First-principles data

MnFe2In3 in Cmmm, orthorhombic | PET-OMat-S (machine-learned potential) | G_Hill 34.08 GPa | isotropic Young's modulus in the Voigt–Reuss–Hill (VRH) scheme 88.68 GPa | isotropic Poisson ratio (VRH) 0.301 | longitudinal wave speed c_L in a polycrystal 3.803 km/s | polycrystalline transverse sound velocity 2.028 km/s | elastic Debye temperature θ_D 262.0 K